Simulation summary

We ran r²SCAN+U on LaNiF$_5$ (lanthanum nickel fluoride) (space group C2/c) and found that its effective electron mass in the b direction is 10 m_e.